DFT results

Compound & System & Theory & Remark & Result \\
\hline
amorphous SiO2 with 4.1 × 10¹⁴ F atoms/cm² & etch step (*O)2SiF2 + HF(g) + NH3(g) → (*O)SiF3 + *OH + NH3(g) (HF breaking the Si-O back bond, with NH3 as the proton's relay), site: Si, initial bonds: F 1.56 Å, F 1.58 Å, O 1.60 Å, O 1.61 Å, bond broken: 1.61 Å, cell area: 1.45 nm² & HSE06-D3(BJ)//r2SCAN+rVV10 with a CCSD(T) cluster correction & r2SCAN+rVV10 missed its lab check on barriers; a barrierless path may exist; a higher saddle may lie on the way; a lower adsorbed state, with the proton already passed, may exist; one patch of a glass that a learned potential made; one site of one small amorphous model; the saddle covers only a later part of the step; the surface is metastable, as it has a lower form & energy barrier from the adsorbed reactants to the transition state 0.25 eV; max(E_later − E_earlier) over all pairs of states on the reaction pathway, desorption included 0.76 eV \\
H-covered Si(001)-2×1, strained by −1.5% in its plane & reaction GeH4(g) + H* → GeH3* + H2(g) (exchange with a surface group; the molecule's Ge atom gives one of its own H atoms to the leaving group, and takes the surface's) at a surface Si atom, 2.29 nm² cell & RPBE//r2SCAN+rVV10 & not checked against measurements; a lower path may exist & activation barrier from the adsorbed state 1.98 eV; apparent activation energy (TS relative to the separated reactants) 2.16 eV; reverse barrier from the adsorbed products 2.25 eV; max(E_j − E_i) over all states i and later states j of the reaction path, including the desorbed state 2.16 eV \\
amorphous HfO2 with 6.7 OH per nm² & reaction [C5H7O2]* + Ru(EtCp)2 → EtCp* + [C5H7O2]Ru(EtCp)* (Ru(EtCp)2 = bis(ethylcyclopentadienyl)ruthenium) at a full inhibitor layer of acetylacetone (enol) (bound by Hacac + OH* → C5H7O2* + H2O; 3.3 per nm²), less one molecule per cell,, 1.19 nm² cell & r2SCAN+rVV10 & not checked against measurements; crowded by its periodic images; from a constrained structure, not a true saddle; one patch of a glass that a learned potential made & E_a from the adsorbed state 5.02 eV \\
amorphous Si3N4 with 4.3 F and 4.3 NH per nm² & etch step (*N)3SiF + HCl(g) → (*N)2SiClF + *NH (HCl breaking the Si-N back bond), at the Si that starts bonded to F at 1.58, N at 1.73, N at 1.77 and N at 1.80 Å, whose 1.77 Å bond breaks, 1.16 nm² cell & r2SCAN+rVV10 & this method missed its lab check on barriers; a higher saddle may lie on the way; its edge-sharing tetrahedra may be unusually reactive; one patch of a glass that a learned potential made; one site of one small amorphous model; the saddle covers only a later part of the step; the surface is metastable, as it has a lower form & energy barrier from the adsorbed reactants to the transition state 0.97 eV; E(TS) − E(separated reactants) 0.57 eV \\
clean monoclinic ZrO2(-111) surface & ligand transfer O* + CCl4 → O-CCl3* + Cl*, which hands Cl to a top Zr atom (originally bonded to 6 O), 1.33 nm² surface cell & rev-vdW-DF2//r2SCAN+rVV10 & not checked against measurements; the barrier may be largely the molecule's release from another site; the ligand ends on another atom; the saddle may be that of another motion & intrinsic activation energy (relative to the adsorbed reactant) 1.48 eV; energy of the transition state relative to the isolated reactants 0.83 eV; E_b,rev 3.68 eV; overall barrier (largest rise from any state to a later one) 1.48 eV \\
Si0.5Ge0.5(100)-(2×1) with one F per dimer atom & etch step (*Ge)SiF3 + *Ge-F → *Ge + *Ge + SiF4(g) (SiF4 leaving, with a neighbour's F; once the site has reacted with 2 F2), initial bond lengths at one Si site: Si–F 1.56, 1.59, 1.59 Å, Si–Ge 2.36 Å, cell area 1.22 nm² & HSE06-D3(BJ)//r2SCAN+rVV10 with a ωB97M-V cluster correction & r2SCAN+rVV10 missed its lab check on barriers; one random arrangement of the alloy & activation energy 0.65 eV; reverse barrier from the adsorbed products 1.12 eV \\
Ru(0001) with 1.0×10¹⁴ Cl/cm² on its terrace & etch step *RuCl + *Cl → RuCl2(g) (the Ru is an adatom, and takes Cl from the terrace), 1.01 nm² surface cell & rev-vdW-DF2//r2SCAN+rVV10 & not checked against measurements; a higher saddle may lie on the way & activation energy 0.59 eV; reverse barrier from the adsorbed products 0.38 eV \\
hydroxylated α-Al2O3(0001), with 15.3 bridging OH per nm² & reaction O-MoCl4* + H2O → O-MoCl3(OH)* + HCl (co-reactant's ligand exchange; following O-H* + MoCl5 → O-MoCl4* + HCl; the grafted Mo is bonded to one O of the surface), 1.37 nm² cell & RPBE//r2SCAN+rVV10 & r2SCAN+rVV10 missed its lab check on barriers & activation barrier from the adsorbed state 0.64 eV; apparent activation energy (TS relative to the separated reactants) 0.35 eV; reverse barrier from the adsorbed products 0.29 eV; max(E_j − E_i) over all states i and later states j of the reaction path, including the desorbed state 0.64 eV \\
GaN(10-10) fully covered by NH2 on the top Ga sites and H on the top N sites, one per site & reaction N-H* + N-GaMe2* → (N)2GaMe* + CH4 (later ligand exchange; following N-H* + GaMe3 → N-GaMe2* + CH4; the grafted Ga is bonded to one N and one NH2 of the surface), 0.99 nm² surface cell & ωB97M-V//r2SCAN+rVV10 & r2SCAN+rVV10 missed its lab check on barriers; a lower path may exist & activation energy 1.95 eV \\